Calculated properties

Task: estimate the rev-vdW-DF2 result for bond scission in adsorbed NHNH to give 2 NH* on W(110) (remark: this method missed its lab check).
Answer: forward activation barrier from the adsorbed reactant 0.15 eV and transition-state energy relative to the gas-phase reactant -3.72 eV